Simulation summary

tetragonal ordered Sn0.3Si0.7 (I-4m2, No. 119) was studied in LAK (remark: doubtful: it includes the strain energy of another functional's geometry), where its formation energy equals 0.19 eV per atom.
MnFePtNi5 (Pmmm) was studied in SevenNet-0 (machine-learned potential), where its formation energy equals -0.07 eV per atom.
Within RPBE, trigonal Zn3Mg3SSe5 (P3m1, No. 156) is found to have a formation energy of -1.01 eV per atom.
Within MACE-MPA-0 (machine-learned potential), hexagonal CuAuK6O2 (P-6m2, No. 187) is found to have a formation energy of -0.60 eV per atom.